Simulation summary

At the r2SCAN with HSE06 band edges level, La on Sr's site in SrBi6O4(PO4)4 in P-1 (in the growth that favours it most) shows a defect formation enthalpy with the Fermi energy at midgap of -0.96 eV.